We ran r²SCAN+rVV10 on the reaction Si-Si + NH3 → Si-NH2 + H-Si of one molecule with one Si-Si bond in amorphous SiOₓ with x = 1.5 (modelled as Si44O66) (at one 2.29 Å bond picked as typical, with the attacked Si bonded to 2 O and 2 Si, and the leaving Si to 1 O and 3 Si at angles of 101°, 104° and 110° to the bond) (remark: the glass is a bond-switching model; other bonds change too) and found that its zero-point energy (ZPE) contribution to the transition state energy, referenced to the isolated molecule and the empty glass is -0.02 eV.

We ran HSE06 on r²SCAN geometries on an In atom (with a share of the trapped electrons; neighbours O at 2.20 and 2.57 Å; nearest metal In at 3.46 Å; 2.91 Å from the defect) at interstitial H (charge -1; as a hydroxyl; nearest metals Zn at 2.4 Å, Zn at 2.4 Å, Ga at 2.6 Å, In at 2.9 Å and In at 3.5 Å) in amorphous InGaZnO4 of low density (5.24 g/cm³) (remark: such values missed their lab check, which had only other elements; a learned potential made the glass; it may ionize in a larger cell; metals trap two of the electrons, and in HSE06 such forms are almost never as stable as charge +1) and found that its quadrupole coupling constant C_Q of ¹¹⁵In is -365 MHz and its EFG asymmetry parameter η is 0.27.

We ran HISS on a Ga_i center in wurtzite GaN (P6_3mc) (total spin moment of 0 μB in the +3 charge state and 1 μB in the +2 charge state) (remark: from an extrapolated curve; such barriers missed their lab check, and real ones can be far lower) and found that its classical electron-capture energy barrier from the crossing of the configuration-coordinate curves, initial charge +3 is 0.17 eV.

When Re_2 cluster on monolayer WSe2 (lowest-energy non-flat-lying structure) is calculated with r²SCAN+rVV10, the minimum intra-cluster Re-Re bond length is 2.15 angstrom, the minimum distance to surface Se atoms is 2.45 angstrom, the cluster net charge from Bader analysis is 0.34 e, the net Hirshfeld spin moment of the cluster is 2.1 μ_B and the cluster–substrate binding energy excluding the relaxation of the detached cluster (positive = bound) is 2.27 eV.

We ran harmonic transition-state theory on rev-vdW-DF2 on the elementary step Al(CH3)3* + TaI5* → Al(CH3)3I* + TaI4* on Al-terminated Al3Ta(110) (remark: this method missed its lab check on barriers; only an estimate, as no saddle converged; further bonds break past the saddle) and found that its log10 of the forward rate constant in s⁻¹ at 200 °C, per site at unit coverages is 7.9, its log10 of the forward rate constant in s⁻¹ at 300 °C, per site at unit coverages is 8.6, its log10 of the forward rate constant in s⁻¹ at 400 °C, per site at unit coverages is 9.1 and its lg(k_rev/s⁻¹) at 300 °C, site-normalised, unit coverages is -0.3.

When perovskite CaTiO3 with 2 Nb for Ti and 1 Ca vacancy in 8 formula units (lowest arrangement found, stress-free, space group P1, pseudocubic axes a ≤ b ≤ c) is calculated with r²SCAN+rVV10 (remark: this method missed its lab check; the cell is polar, so this may be a frozen ferroelectric's response), the soft TO mode frequency for E ∥ a is 99 cm-1, the soft-mode frequency ω_s in the b direction is 118 cm-1, the frequency of the soft mode polarized along c is 88 cm-1, the relative contribution of the soft mode to the lattice dielectric constant along a is 0.21, the fractional soft-mode contribution to ε_ion along b is 0.39 and the soft-mode share of the c-axis lattice permittivity is 0.25.

When rutile TiO2 with 1 Ba for Ti and 1 O vacancy in 12 formula units (lowest arrangement found, stress-free, space group P1, the ideal rutile cell's axes a ≤ b, single domain at 0 K and fixed strain) is calculated with PBEsol (remark: the same calculation in r2SCAN+rVV10 missed its lab check; the rutile cell is probably only metastable; the rutile cell is partly reconstructed; the rutile cell can't hold a distortion that may lower it; the cell is polar, so this may be a frozen ferroelectric's response; undoped rutile TiO2 comes out much too soft), the lowest principal static k-value is 54.3, the intermediate principal static dielectric constant is 66.6 and the maximum static dielectric eigenvalue ε_max is 118.

When an O atom (bonded to 3 In; 3.97 Å from the defect) at interstitial H (charge -1; as H on metal; nearest metals In at 1.8 Å, In at 2.0 Å, In at 3.1 Å, In at 3.4 Å and In at 3.4 Å) in amorphous In2O3 is calculated with HSE06 on r²SCAN geometries (remark: such values missed their lab check; a learned potential made the glass; usually not the lowest form at this charge; includes a lasting rearrangement of the glass), the C_Q(¹⁷O) is 2.67 MHz.